DFT results

CsIOF4 (110) (space group Pnma) by r2SCAN+rVV10 -> E_surf 0.22 J m⁻²
hexagonal ZnTe (11-20) (space group P63mc) by r2SCAN+rVV10 -> E_surf 0.40 J m⁻²; vs measured: ZnTe (F-43m): surface energy 0.56 J/m² ((110) face, fracture energy, fracture experiments)
LaAgSe2 (space group P21/c), (011) surface by DFT-r2SCAN -> E_surf 0.52 J m⁻²
SrMg2Ga2N4 (20-1) (space group Cm) by DFT-r2SCAN (remark: may be polar) -> E_surf 1.49 J m⁻²
ordered MgTe0.75S0.25 (010) (space group Pmm2) by r2SCAN+rVV10 -> E_surf 0.49 J m⁻²
Cd3BeSe4 (110) (space group I-42m) by DFT-r2SCAN -> E_surf 0.39 J m⁻²
Sb3Te (space group Cmcm), (112) surface by r2SCAN+rVV10 -> E_surf 0.34 J m⁻²
CsAsTe2 (001) (space group P21/c) by r2SCAN+rVV10 -> E_surf 0.25 J m⁻²
K2AlHF4 (space group P4/mmm), (100) surface by DFT-r2SCAN -> E_surf 0.32 J m⁻²
Fe8Co2Si (201) (space group C2/m) by DFT-r2SCAN -> E_surf 2.58 J m⁻²
Ca2Ga2S5 (100) (space group Pbca) by DFT-r2SCAN (remark: may be polar) -> E_surf 0.74 J m⁻²
Sr2ScNbO6 (space group P21/c), (001) surface by DFT-r2SCAN -> E_surf 1.25 J m⁻²
MgCdGe2P4 (space group I-4), (001) surface by DFT-r2SCAN (remark: may be polar) -> E_surf 0.91 J m⁻²
RbY3S4 (01-18) (space group R-3m) by DFT-r2SCAN -> E_surf 0.51 J m⁻²
Er2FeGe4 (102) (space group Amm2) by r2SCAN+rVV10 -> E_surf 1.41 J m⁻²
CaMn2O4 marokite (100) by DFT-r2SCAN -> E_surf 0.83 J m⁻²